r2SCAN+rVV10 predicts that a C atom (in C7H13HfN2; bonded to H, 2 C and Hf; one of 5 alike) of the adsorbed product of the step O-Hf(C5H5)(NMe2)2* + NH3 → O-Hf(C5H5)(NH2)(NMe2)* + HNMe2 (earlier: HfCp(NMe2)3 binds at O-H and loses NMe2 as HNMe2) on α-cristobalite SiO2(101) slab with single (Q3) silanols at a coverage of 4.9 nm⁻² (adsorption density 0.61 nm⁻²) (remark: the product may have lower forms) has a bond length C-H of 1.08 Å, a bond length C-C of 1.42 Å, a bond length C-Hf of 2.47 Å and a height above the adsorbate-free surface's top heavy atom of 2.4 Å. r2SCAN+rVV10 gives a C atom (in C2H4O; bonded to 3 H and C) of reacted MeCHO (inserted into a surface Si-Si bond) on OH- and H-passivated Si(100)-2×1 (one of each per dimer, OH lining one side of the row and H the other) (adsorption density 0.85 nm⁻²) (remark: other products may be lower) a bond length C-H of 1.09 Å, a bond length C-C of 1.52 Å and a height above the adsorbate-free surface's top heavy atom of 1.3 Å. r2SCAN+rVV10 gives a C atom (bonded to 3 H and N; one of 2 alike) of intact adsorbed HNMe2 on a-Al2O3 with F coverage of 7.2 nm⁻² (adsorption density 0.90 nm⁻²) (remark: one small patch, and a learned potential made the glass; the surface is metastable, as it has a lower form) a bond length C-H of 1.09 Å, a bond length C-N of 1.49 Å and a height above the adsorbate-free surface's top heavy atom of 0.7 Å. r2SCAN+rVV10 gives a C atom (in C2H5S; bonded to 3 H and C) of the adsorbed product of the step OH* + EtSH → SEt* + H2O on hydroxylated (-111) surface of monoclinic HfO2 with 2.3 terminal and 2.3 bridging OH groups per nm² (adsorption density 0.76 nm⁻²) (remark: the product may have lower forms) a bond length C-H of 1.09 Å, a bond length C-C of 1.52 Å and a height above the adsorbate-free surface's top heavy atom of 1.4 Å. r2SCAN+rVV10 predicts that a C atom (in C10H10Co2O4; bonded to H, C and Co, and to Ir of the surface) of reacted dicobalt hexacarbonyl tert-butylacetylene (split into C10H10Co2O4 (on Ir), CO (on Ir and O) and CO2 (with O from the slab, with no bond to the surface)) on Ir(111)-(2×2) with 0.25 ML of O in fcc sites (adsorption density 0.98 nm⁻²) (remark: other products may be lower) has a bond length C-H of 1.09 Å, a bond length C-C of 1.39 Å, a bond length C-Co of 2.05 Å, a bond length C-Ir (to the surface) of 2.00 Å and a height above the adsorbate-free surface's top heavy atom of 0.9 Å. r2SCAN+rVV10 gives a C atom (bonded to H and 2 C; one of 2 alike) of intact adsorbed PhSH on bare Ru(0001) slab (adsorption density 0.99 nm⁻²) (remark: at best metastable, as a reacted form is lower) a bond length C-H of 1.09 Å, a shortest bond length C-C of 1.43 Å, a longest bond length C-C of 1.44 Å and a height above the adsorbate-free surface's top heavy atom of 2.2 Å. r2SCAN+rVV10 gives a C atom (in C3H8AlO2; bonded to 3 H and C; one of 2 alike) of the adsorbed product of the step O-AlMe(OiPr)* + H2O → O-Al(OH)(OiPr)* + CH4 (earlier: AlMe2(OiPr) monomer binds at O-H and loses Me as CH4) on amorphous InGaZnO4 bearing 6.9 OH groups per square nanometer (adsorption density 0.86 nm⁻²) (remark: one small patch, and a learned potential made the glass; the surface is metastable, as it has a lower form; the product may have lower forms) a bond length C-H of 1.09 Å, a bond length C-C of 1.51 Å and a height above the adsorbate-free surface's top heavy atom of 2.0 Å. r2SCAN+rVV10 gives a C atom (in C12H30HfN3; bonded to 2 H, N and C; one of 6 alike) of the adsorbed product of the step N-H* + Hf(NEt2)4 → N-Hf(NEt2)3* + HNEt2 on β-Si3N4(0001) with 6.0 NH2 and 6.0 NH per nm² (coverage 0.67 per nm²) (remark: the product may have lower forms) a bond length C-H of 1.10 Å, a bond length C-N of 1.46 Å, a bond length C-C of 1.53 Å and a height above the adsorbate-free surface's top heavy atom of 2.9 Å.